compound	symmetry	method	result
V3Sb	Cmcm	r²SCAN	density 7.514 g/cm^3; mean NN distance 2.510 Å; unit-cell parameter a 5.752 Å; lattice parameter b 9.398 Å; c-axis length 4.490 Å; ⟨d⟩ from the Sb site to its 14 NNs 2.972 Å
alpha-Zn$_2$V$_2$O$_7$	-	M06-SX	calculated minimum direct energy gap 4.753 eV